DFT results

formula  space group  system  method  volume [Å³/atom]
SrCaY4O8  F-43m  (001) in-plane biaxial strain of -0.8%  DFT-PBEsol  15.9